Computed values

Q: What does DFT-r2SCAN give for a Bi2Ir2O7 pyrochlore(100) slab?
A: The surface energy σ is 1.31 J m-2.